Calculated properties

Nb2Mn2Ru2AlGa (P-4m2) by MACE-MPA-0 (machine-learned potential) => enthalpy of mixing ΔH_mix from the F-43m end members NbMnRuGa and NbMnRuAl 3.191 meV per atom